Calculated properties

Crystal & Space group & Theory & Mean atomic volume [Å3/atom] \\
\hline
B2 C1 U1 & R-3m, rhombohedral & r2SCAN & 11.3 \\
Ag1 O6 V2 & P-1, triclinic & r²SCAN+U & 11.6 \\